First-principles data

Ga-Zn-O in the amorphous phase (Ga:Zn at. ratio 2:1), Ga atom (bonded to 4 O; 3.81 Å from the defect) at an O vacancy holding one H (charge +1; as H on metal; the missing O was bonded to 2 Ga and 1 Zn; nearest metals Ga at 1.7 Å, Zn at 1.8 Å, Ga at 3.0 Å, Zn at 3.3 Å and Ga at 3.5 Å) by HSE06 on r²SCAN geometries (remark: such values missed their lab check; a learned potential made the glass) => ⁷¹Ga quadrupolar coupling constant C_Q -18.1 MHz
a-InGaZnO (In:Ga:Zn = 3:2:1), Ga atom (bonded to 4 O; 3.42 Å from the defect) at an O vacancy holding two H (charge 0; as two H on metals; the missing O was bonded to 1 In, 1 Ga and 1 Zn; nearest metals Ga at 1.8 Å, Zn at 1.9 Å, In at 2.2 Å, Ga at 3.2 Å and Ga at 3.5 Å) by HSE06 on r²SCAN geometries (remark: such values missed their lab check; a learned potential made the glass) => ⁷¹Ga quadrupolar coupling constant C_Q 19.9 MHz
In-Ga-O in the amorphous phase (In:Ga at. ratio 1:5), Ga atom (bonded to 4 O and 1 H; to 4 O without the defect; 1.76 Å from the defect) at an O vacancy holding one H (charge +1; as H on metal; the missing O was bonded to 3 Ga; nearest metals Ga at 1.8 Å, Ga at 2.0 Å, Ga at 2.1 Å, Ga at 3.1 Å and Ga at 3.6 Å) by HSE06 on r²SCAN geometries (remark: such values missed their lab check; a learned potential made the glass) => ⁷¹Ga quadrupolar coupling constant C_Q -21.1 MHz
a-InGaZnO (In:Ga:Zn = 1:1:2), Ga atom (bonded to 6 O; 3.80 Å from the defect) at an O vacancy with one H 2.4 Å away (charge -1; as H on metal; the missing O was bonded to 1 In, 1 Ga and 2 Zn; the metals nearest to the vacant site are Zn at 1.5 Å, Zn at 1.6 Å, In at 2.0 Å, Ga at 3.0 Å and Ga at 3.6 Å) by HSE06 on r²SCAN geometries (remark: such values missed their lab check; a learned potential made the glass; it may ionize in a larger cell; metals trap two of the electrons, and in HSE06 such forms are almost never as stable as charge +1; includes a lasting rearrangement of the glass) => ⁷¹Ga quadrupolar coupling constant C_Q 15.1 MHz
amorphous Ga-Zn oxide (Ga:Zn = 5:1), Ga atom (bonded to 5 O; to 4 O without the defect; 2.91 Å from the defect) at interstitial H (charge +1; as a hydroxyl; nearest metals Ga at 2.3 Å, Ga at 2.8 Å, Ga at 2.9 Å, Zn at 2.9 Å and Ga at 3.1 Å) by LAK on r²SCAN geometries (remark: such values missed their lab check; a learned potential made the glass) => ⁷¹Ga quadrupolar coupling constant C_Q 21.0 MHz
a-InGaZnO (In:Ga:Zn = 5:1:6), Ga atom (bonded to 4 O; 3.85 Å from the defect) at interstitial H (charge -1; as H on metal; nearest metals Zn at 1.6 Å, Zn at 1.7 Å, In at 3.1 Å, In at 3.4 Å and Zn at 3.4 Å) by r²SCAN (remark: such values missed their lab check; a learned potential made the glass; usually not the lowest form at this charge; includes a lasting rearrangement of the glass; the sign means little, as η is near 1) => ⁷¹Ga quadrupolar coupling constant C_Q -14.0 MHz, quadrupole asymmetry parameter η 0.90
Ga-Zn-O in the amorphous phase (Ga:Zn at. ratio 1:1), Ga atom (bonded to 4 O at 1.80 to 1.88 Å), undefected host, quenched structure no. 4 by LAK on r²SCAN geometries (remark: such values missed their lab check; a learned potential made the glass; the sign means little, as η is near 1) => ⁷¹Ga quadrupolar coupling constant C_Q -9.8 MHz
a-InGaZnO (In:Ga:Zn = 3:1:2), Ga atom (neighbours O at 1.87, 1.92, 1.96 and 2.02 Å; H at 1.73 Å; nearest metal In at 3.03 Å; 1.73 Å from the defect) at interstitial H (charge -1; as H on metal; nearest metals Ga at 1.7 Å, In at 1.9 Å, In at 2.3 Å, Zn at 3.2 Å and Ga at 3.5 Å) by HSE06 on r²SCAN geometries (remark: such values missed their lab check; a learned potential made the glass; usually not the lowest form at this charge) => ⁷¹Ga quadrupolar coupling constant C_Q 12.9 MHz, quadrupole asymmetry parameter η 0.71
amorphous In-Ga-Zn oxide (In:Ga:Zn = 1:2:1), Ga atom (bonded to 4 O at 1.82 to 1.86 Å), defect-free, quenched sample 7 by r²SCAN with semicore states (remark: such values missed their lab check; a learned potential made the glass) => ⁷¹Ga quadrupolar coupling constant C_Q 12.9 MHz
Ga-Zn-O in the amorphous phase (Ga:Zn at. ratio 1:2), Ga atom (bonded to 4 O; 3.35 Å from the defect) at an O vacancy with one H 4.0 Å away (charge -1; as H on metal; the missing O was bonded to 1 Ga and 2 Zn; the metals nearest to the vacant site are Zn at 1.4 Å, Zn at 1.7 Å, Ga at 2.1 Å, Ga at 3.1 Å and Zn at 3.2 Å) by r²SCAN (remark: such values missed their lab check; a learned potential made the glass; metals trap two of the electrons, and in HSE06 such forms are almost never as stable as charge +1; the sign means little, as η is near 1) => ⁷¹Ga quadrupolar coupling constant C_Q -15.8 MHz, quadrupole asymmetry parameter η 0.93
amorphous In-Ga oxide (In:Ga = 1:2), Ga atom (bonded to 5 O at 1.88 to 2.06 Å), defect-free, quenched sample 7 by r²SCAN with semicore states (remark: such values missed their lab check; a learned potential made the glass) => ⁷¹Ga quadrupolar coupling constant C_Q 17.2 MHz
In-Ga-O in the amorphous phase (In:Ga at. ratio 2:1), Ga atom (bonded to 5 O at 1.83 to 2.19 Å), undefected host, quenched structure no. 7 by r²SCAN with semicore states (remark: such values missed their lab check; a learned potential made the glass; the sign means little, as η is near 1) => ⁷¹Ga quadrupolar coupling constant C_Q 13.2 MHz
a-Ga2O3, Ga atom (bonded to 6 O; 3.90 Å from the defect) at an O vacancy (charge +2; the missing O was bonded to 3 Ga; nearest metals Ga at 2.1 Å, Ga at 2.2 Å, Ga at 3.0 Å, Ga at 3.1 Å and Ga at 3.3 Å) by r²SCAN (remark: such values missed their lab check; a learned potential made the glass) => ⁷¹Ga quadrupolar coupling constant C_Q 9.1 MHz, quadrupole asymmetry parameter η 0.63
a-InGaZnO (In:Ga:Zn = 1:4:1), Ga atom (bonded to 5 O; 2.42 Å from the defect) at interstitial H (charge +1; as a hydroxyl; nearest metals Ga at 2.4 Å, Ga at 2.4 Å, Ga at 2.8 Å, Zn at 2.9 Å and Ga at 3.0 Å) by LAK on r²SCAN geometries (remark: such values missed their lab check; a learned potential made the glass) => ⁷¹Ga quadrupolar coupling constant C_Q -17.6 MHz
a-InGaZnO4 (low density, 5.24 g/cc), Ga atom (bonded to 4 O; 3.46 Å from the defect) at an O vacancy (charge +2; the missing O was bonded to 1 In, 1 Ga and 1 Zn; nearest metals Zn at 1.8 Å, In at 2.3 Å, Ga at 2.5 Å, Ga at 3.5 Å and In at 4.0 Å) by HSE06 on r²SCAN geometries (remark: such values missed their lab check; a learned potential made the glass; includes a lasting rearrangement of the glass) => ⁷¹Ga quadrupolar coupling constant C_Q -18.0 MHz
a-InGaZnO (In:Ga:Zn = 2:3:1), Ga atom (neighbours O at 1.83, 1.84 and 1.95 Å; H at 1.52 Å; nearest metal In at 3.11 Å; 1.52 Å from the defect) at an O vacancy holding two H (charge 0; as two H on metals; the missing O was bonded to 2 In and 2 Ga; nearest metals Ga at 2.2 Å, In at 2.3 Å, In at 2.4 Å, Ga at 2.5 Å and In at 3.4 Å) by r²SCAN (remark: such values missed their lab check; a learned potential made the glass; the sign means little, as η is near 1) => ⁷¹Ga quadrupolar coupling constant C_Q 28.3 MHz, quadrupole asymmetry parameter η 0.91
a-InGaZnO (In:Ga:Zn = 1:3:6), Ga atom (bonded to 4 O; 3.78 Å from the defect) at an O vacancy with one H 2.9 Å away (charge -1; as H on metal; the missing O was bonded to 1 Ga and 2 Zn; the metals nearest to the vacant site are Ga at 1.5 Å, Zn at 1.7 Å, Zn at 1.8 Å, Zn at 2.7 Å and Ga at 3.3 Å) by LAK on r²SCAN geometries (remark: such values missed their lab check; a learned potential made the glass; metals trap two of the electrons, and in HSE06 such forms are almost never as stable as charge +1) => ⁷¹Ga quadrupolar coupling constant C_Q -7.8 MHz
a-InGaZnO (In:Ga:Zn = 2:1:1), Ga atom (bonded to 5 O; 3.05 Å from the defect) at two interstitial H from a split H2 (charge 0; as one H on metal and a hydroxyl; the metals nearest to either H are In at 1.7 Å, Zn at 2.5 Å, Ga at 2.6 Å, In at 2.6 Å and Ga at 3.0 Å) by LAK on r²SCAN geometries (remark: such values missed their lab check; a learned potential made the glass; the structure isn't a minimum in HSE06) => ⁷¹Ga quadrupolar coupling constant C_Q -16.5 MHz